Hole carriers in Al8SbAs7 (F-43m) was studied in r2SCAN with spin–orbit coupling, where its (S²σ/τ)_max at T = 300 K subject to abs(S) ≥ 100 μV/K equals 6.4 ×10¹⁰ W/(m K² s) and its (S²σ/τ)_max at T = 600 K subject to abs(S) ≥ 100 μV/K equals 23 ×10¹⁰ W/(m K² s). Negative charge carriers (e⁻) in CuAlSeS (Cc) was studied in r2SCAN with spin–orbit coupling, where its maximum power factor divided by relaxation time at 300 K equals 7.3 ×10¹⁰ W/(m K² s), its maximum power factor divided by relaxation time at 600 K equals 24 ×10¹⁰ W/(m K² s) and its maximum power factor divided by relaxation time at 900 K equals 46 ×10¹⁰ W/(m K² s). Negative charge carriers (e⁻) in PbZrO4 (I41/a) was studied in r2SCAN with spin–orbit coupling, where its (S²σ/τ)_max at T = 600 K subject to abs(S) ≥ 100 μV/K equals 7.1 ×10¹⁰ W/(m K² s) and its (S²σ/τ)_max at T = 900 K subject to abs(S) ≥ 100 μV/K equals 14 ×10¹⁰ W/(m K² s). Holes in C14H16N2O8Zn (P-1) was studied in HSE06 with spin–orbit coupling, where its maximum power factor divided by relaxation time at 300 K equals 22 ×10¹⁰ W/(m K² s), its maximum power factor divided by relaxation time at 600 K equals 41 ×10¹⁰ W/(m K² s) and its maximum power factor divided by relaxation time at 900 K equals 47 ×10¹⁰ W/(m K² s). Electrons in Ag2SiS3 (P21/c) was studied in HSE06 with spin–orbit coupling, where its (S²σ/τ)_max at T = 900 K subject to abs(S) ≥ 100 μV/K equals 10 ×10¹⁰ W/(m K² s). Within r2SCAN with spin–orbit coupling, hole carriers in BaAg2SnSeS3 (P1) (remark: The undoped crystal's own electrons and holes change the coefficient by 10 μV/K or more up to 10¹⁸ per cm³ at 900 K, and the second set's often at heavier doping and lower temperature too. Those values hang on the gap, and on giving electrons and holes the same relaxation time. r2SCAN usually makes a gap too narrow. HSE06 gives these bands a gap of 1.21 eV) is found to have a maximum power factor divided by relaxation time at 300 K of 2.9 ×10¹⁰ W/(m K² s), a maximum power factor divided by relaxation time at 600 K of 8.1 ×10¹⁰ W/(m K² s) and a maximum power factor divided by relaxation time at 900 K of 14 ×10¹⁰ W/(m K² s). Within HSE06 with spin–orbit coupling, negative charge carriers (e⁻) in Ag3SeO3F3 (R3) is found to have a maximum power factor divided by relaxation time at 300 K of 2.5 ×10¹⁰ W/(m K² s), a maximum power factor divided by relaxation time at 600 K of 7.1 ×10¹⁰ W/(m K² s) and a maximum power factor divided by relaxation time at 900 K of 13 ×10¹⁰ W/(m K² s). Within r2SCAN with spin–orbit coupling, negative charge carriers (e⁻) in Rb3CuO2 (P21/c) is found to have a maximum power factor divided by relaxation time at 300 K of 3.6 ×10¹⁰ W/(m K² s), a maximum power factor divided by relaxation time at 600 K of 10 ×10¹⁰ W/(m K² s) and a maximum power factor divided by relaxation time at 900 K of 17 ×10¹⁰ W/(m K² s).